DFT results

At the HSE level, Al2InSb3 (010) (No. 9) (t_film = 6.7 Å) shows an electron affinity (EA) of 4.49 eV.
According to PBEsol+DMFT, neutral H at an interstitial site (H_i) in BiFeBa2O6 (No. 139) (30-atom supercell) (remark: not the ground state) has a largest screened d-shell local moment in the paramagnetic phase of 3.951 μ_B and a largest unscreened (instantaneous) d-shell local moment of 4.079 μ_B.
At the vdW-DF-C09 level, a two-dimensional crystal of ZrHf2S2Se4 (No. 12) (2-layer stack) (remark: doubtful) shows a m_e* of 0.37 m_e.
At the HSE level, a neutral H vacancy (V_H) in LiF2H (No. 166) (32-atom supercell) shows a calculated largest gap near E_F of 6.516 eV, a calculated energy separation between the highest filled and lowest empty states of 4.065 eV, a net spin magnetisation per cell of 1 μ_B and a maximum site-projected spin moment of 0.459 μ_B.
According to r²SCAN, Sn2Sc6O (111) (No. 225) (t_film = 10.2 Å) has a ⟨d_NN⟩ of 2.427 Å, a film thickness t from the outermost nuclear positions of 7.800 Å and a smallest interatomic separation of 2.213 Å.
According to SOGGA11, Ge15C (No. 1) has an average DOS within approximately ±0.4 eV of the Fermi level of 0.096 states/eV per atom.
At the HSE level, PbSr4S5 (110) (No. 87) (t_film = 13.3 Å) shows a calculated E_gap of 3.17 eV.
According to r²SCAN, neutral Ni on the Mg site (Ni_Mg) in Ni9MgSb2 (No. 123) (48-atom supercell, referenced to the pure elements) (remark: doubtful) has a defect formation enthalpy ΔH_f of 0.74 eV.
According to MS-B86bl, In substituting for Ga (In_Ga) in Al5Ga (No. 187) (on 1 of 4 sublattice sites) has an average DOS within approximately ±0.4 eV of the Fermi level of 0.377 states/eV per atom.
According to HISS+SOC, Bi2Ca3NaH (No. 71) has a calculated E_gap of 1.26 eV.
At the r²SCAN level, HgSn2S3 (110) (No. 139) (t_film = 11.5 Å) shows an electron affinity (EA) of 3.85 eV.
According to HISS, Pd2Co (No. 12) has a calculated E_gap of 0.00 eV.
At the r²SCAN level, a neutral Sn vacancy (V_Sn) (site 2 of 3) in Sn4CuAg3La2 (No. 115) (30-atom supercell, referenced to the pure elements) (remark: doubtful: it includes the strain energy of another functional's geometry) shows a defect formation enthalpy ΔH_f of 0.70 eV.
At the r²SCAN+D3(BJ)-ATM+SOC level, RhIr2Sc4 (0001) (No. 166) (t_film = 7.3 Å) shows an average DOS within approximately ±0.2 eV of the Fermi level of 0.625 states/eV per atom.
At the PET-MAD-S 1.6 (machine-learned potential) level, Sc3As2S (No. 71) shows an isotropic shear modulus μ (Hill approximation) of 58.70 GPa, a VRH Young's modulus of 143.3 GPa, a Poisson's ratio (Voigt–Reuss–Hill average) of 0.220, a longitudinal wave velocity of the polycrystalline aggregate of 6.051 km s⁻¹, a v_t (polycrystal) of 3.624 km s⁻¹ and a Debye temperature Θ_D from the average sound velocity of 442.7 K.
According to HSE, Zn substituting for As (Zn_As) in SnAu2Ba2As (No. 187) (on 1 of 4 sublattice sites) (remark: doubtful) has a substitution energy E_sub of 1.40 eV.
At the r²SCAN+SOC level, Zn4YCa (100) (No. 71) (t_film = 4.4 Å) shows a surface energy per unit area of 1.03 J m⁻².
According to r²SCAN, CuAuYSi2 (100) (No. 119) (t_film = 12.1 Å) (remark: doubtful) has an average DOS within approximately ±0.2 eV of the Fermi level of 0.311 states/eV per atom.
According to GGA-PBEsol, a neutral Ni vacancy in 2H-AgNiO2 (P63/mmc) (32-atom cell) has an average DOS within approximately ±0.4 eV of the Fermi level of 0.500 states/eV per atom, a spin polarization P close to the Fermi level of 23.48 %, a net spin magnetisation per cell of 2.542 μ_B and a maximum site-projected spin moment of 0.703 μ_B.
According to HSEsol, the (11-20) surface of CsZnInCl6 (P312) (12.9 Å film) has an IP of 8.29 eV.
According to GGA-PBEsol, Ga5RhZr3 (10-10) (No. 189) (t_film = 17.2 Å) has an average DOS within approximately ±0.2 eV of the Fermi level of 0.335 states/eV per atom.
At the r²SCAN+D3(BJ)+SOC level, Au3RhCa4 (No. 166) (remark: doubtful: it includes the strain energy of another functional's geometry) shows a formation energy per atom of -0.70 eV/atom.
At the GGA-PBEsol level, Ca substituting for Mg (Ca_Mg) in Pt3MgO6 (No. 65) (on 1 of 6 sublattice sites) shows a calculated largest gap near E_F of 0.332 eV and a calculated energy separation between the highest filled and lowest empty states of 0.332 eV.
According to r²SCAN+D3(BJ), Cl substituting for Se (Cl_Se) (site 1 of 3) in Ti2Hf2S5Se3 (No. 6) (on 1 of 6 sublattice sites) has a unit-cell edge length a of 6.169 Å, a b of 3.558 Å, a lattice constant c of 11.88 Å, an avg. dopant–NN distance (3 neighbors) of 2.618 Å and a per-atom volume change ΔV/V_0 of -0.493 %.